[r2SCAN+rVV10] a free-standing (-111) film of 6 cation layers cut from monoclinic (P21/c) Hf0.5Zr0.5O2, Hf and Zr in alternate planes, bare, doped with 1 Y for Hf and 1 interstitial H per 44 Å² cell, dopants in the second cation layer (remark: this method missed its lab check): energy change on moving Y from the middle of the film to this layer (negative if favorable) = 0.011 eV per Y
[one-shot HSE06 on r2SCAN+rVV10 orbitals and geometries] a free-standing (-111) film of 6 cation layers cut from monoclinic (P21/c) ZrO2, with 2 H2O taken up on each face, doped with 2 Y for Zr and 1 O vacancy per 44 Å² cell, dopants in the outermost cation layer (remark: the same calculation in r2SCAN+rVV10 missed its lab check): energy change on moving Y from the middle of the film to this layer (negative if favorable) = -0.857 eV per Y
[LDA on r2SCAN+rVV10 geometries] freestanding HfO2 membrane with (101) faces and 6 cation layers, derived from the tetragonal P42/nmc polymorph, indexed on a 3.6 × 3.6 × 5.2 Å cell, with 2 H2O taken up on each face, doped with 2 Y for Hf and 1 O vacancy per 45 Å² cell, dopants in the second cation layer at the face with the lower vacuum level before doping (remark: the same calculation in r2SCAN+rVV10 missed its lab check; the doped film is only metastable with the dopants in the middle): energy change on moving Y from the middle of the film to this layer (negative if favorable) = 0.097 eV per Y